Computed values

DFT-r2SCAN run on TiWFe₄Al₂ (P4/mmm), (1 0 1) surface, NSP calculation finished: surface energy = 3.78 J/m²
DFT-r2SCAN run on Zr₂Fe₃Ni (P1), (0 1 2) surface finished: surface energy = 2.29 J/m²
DFT-r2SCAN run on MgPd4 (P213), (100) surface finished: surface energy = 1.54 J/m²
r2SCAN+U run on Al₃MoO₆ (P2₁/m), (1 0 0) surface finished: surface energy = 0.94 J/m²
DFT-r2SCAN run on Bi8In3IrTa3SbO28 (P1), (100) surface (remark: may be polar) finished: surface energy = 0.92 J/m²
DFT-r2SCAN run on LiAgCl2 (R-3m), (11-26) surface finished: surface energy = 0.27 J/m²
DFT-r2SCAN run on Ti₁₅Sn₄WO₄₀ (P1), (1 0 1̄) surface finished: surface energy = 1.12 J/m²
r2SCAN+rVV10 run on TlNb2S4 (R-3m), (0001) surface finished: surface energy = 0.21 J/m²
DFT-r2SCAN run on SnGe4Si5 (I-4), (321) surface (remark: may be polar) finished: surface energy = 1.30 J/m²
r2SCAN+rVV10 run on Cs₂(N₃)I (P4/mbm), (1 1 3) surface finished: surface energy = 0.27 J/m²
r2SCAN+rVV10 run on KLiSc₂Te₄ (Cmcm), (1 1 0) surface finished: surface energy = 0.47 J/m²
DFT-r2SCAN run on Ta₂WB₂ (P4/mbm), (2 1 1) surface finished: surface energy = 3.59 J/m²
DFT-r2SCAN run on KGd(CO₃)₂ (R3̄), (011̄2) surface finished: surface energy = 0.39 J/m²
r2SCAN+rVV10 run on NaTaSeS (P6₃mc), (101̄1) surface (remark: may be polar) finished: surface energy = 1.04 J/m²
DFT-r2SCAN run on VTcSi₄ (P6₄22), (112̄2) surface finished: surface energy = 1.97 J/m²
DFT-r2SCAN run on BaSr₃Cu₁₂O₁₆ (Immm), (0 1 2) surface finished: surface energy = 0.89 J/m²
DFT-r2SCAN run on Na2S2O7 (C2), (021) surface finished: surface energy = 0.26 J/m²
DFT-r2SCAN run on Ca6Cd2As2S5 (R-3m), (10-17) surface (remark: perhaps lowered by a distortion) finished: surface energy = 0.74 J/m²
DFT-r2SCAN run on CaNi₄B₄ (P4₂/n), (1 0 0) surface, NSP calculation finished: surface energy = 1.33 J/m²
r2SCAN+rVV10 run on Sc₆Cu₂O (P2₁/c), (1 0 0) surface finished: surface energy = 1.78 J/m²
DFT-PBEsol run on U₂Co₃Be (P6₃/mmc), (101̄2) surface, NSP calculation finished: surface energy = 2.71 J/m²
DFT-r2SCAN run on Tl₂S₃ (thallic sulfide) (P3m1), (0001) surface (remark: may be polar) finished: surface energy = 0.07 J/m²
r2SCAN+rVV10 run on Ba₂Pa₂O₇ (Fd3̄m), (1 1 0) surface finished: surface energy = 1.45 J/m²
DFT-r2SCAN run on LaCo₃Al₃ (P4/nmm), (0 0 1) surface finished: surface energy = 0.44 J/m²